{"formula": "Na2BeF4", "sg": "P21/c", "xc": "r2SCAN meta-GGA", "nearest neighbours (Be–F) [Å]": 1.53, "nearest neighbours (Na–F) [Å]": 2.25}
{"formula": "Cu4In3Sn", "sg": "Pmm2", "xc": "r2SCAN meta-GGA", "nearest neighbours (Cu–Cu) [Å]": 2.51, "nearest neighbours (Cu–In) [Å]": 2.69, "nearest neighbours (Cu–Sn) [Å]": 2.70}